Computed values

Mo in Im-3m, W-C pair (W on Mo's site and interstitial C), 108-site supercell, 1.96 Å apart, sharing 4 host neighbours, C beside 5 Mo
functional: DFT-r2SCAN
shortest C-Mo interatomic distance: 1.94 angstrom